compound  symmetry  theory  wavenumber of the lowest-lying optical phonon at the Brillouin zone centre (negative if imaginary) [cm-1]  directionally averaged lattice thermal conductivity κL at 300 K [W/m·K]  lattice thermal conductivity κ⊥ (normal to c) at 300 K [W/m·K]  mean phonon thermal conductivity κph at 300 K, excluding phonon-isotope scattering [W/m·K]
Al6As5Sb  P3m1  r2SCAN  43.04  48.99  58.61  49.43